First-principles data

| crystal | symmetry | functional | B_0 [GPa] |
|---|---|---|---|
| CsAsP2O7 | C2 | DFT (r2SCAN) | 31 |
| CsInSb3As | Pnma, no. 62 | DFT (r2SCAN) | 24 |
| BaCeAs2 | R-3m, no. 166 | r2SCAN+rVV10 | 58 |
| Ba2PtIn2As3 | P-6m2, no. 187 | r2SCAN+rVV10 | 59 |
| SrBiTiNbO6 | F-43m, no. 216 | DFT (r2SCAN) | 186 |
| TlTaSe3 | Pnma, no. 62 | r2SCAN+rVV10 | 36 |
| RaPbF6 | P21/c, no. 14 | DFT (r2SCAN) | 47 |
| ZnSnO2F2 | Pmmm, no. 47 | DFT (r2SCAN) | 153 |
| Sc2MgZrB4N2 | R-3m, no. 166 | DFT (r2SCAN) | 188 |
| MgB2Se4 | I-4, no. 82 | r2SCAN+rVV10 | 63 |
| CuO | P-1 | r2SCAN+U | 132 |
| HfZr3Cu4 | P4mm, no. 99 | DFT (r2SCAN) | 126 |
| SmNi2Si2 | I4/mmm | DFT-PBEsol | 145 |
| CoNi2Be3 | P-3m1, no. 164 | DFT (r2SCAN) | 206 |
| Li15Al2N2 | P3m1, no. 156 | DFT-PBEsol | 24 |
| LiMgTi2TaC2O3 | R3m, no. 160 | DFT (r2SCAN) | 170 |
| CrFe3Si4 | R3, no. 146 | DFT (r2SCAN) | 191 |
| LaCdScO4 | Pnma | DFT (r2SCAN) | 149 |
| Mg3Ga2Sb2TeSe2 | Imm2, no. 44 | r2SCAN+rVV10 | 48 |
| Ga13O2N11 | I-4m2, no. 119 | DFT-PBEsol | 168 |
| Ra2PbTiO6 | P63/mmc, no. 194 | DFT (r2SCAN) | 125 |
| TaVN | P4/nmm, no. 129 | DFT (r2SCAN) | 298 |
| scandium metaphosphate | Cc, no. 9 | DFT (r2SCAN) | 47 |
| Hf2Ti3GeO12 | Cmm2 | DFT (r2SCAN) | 232 |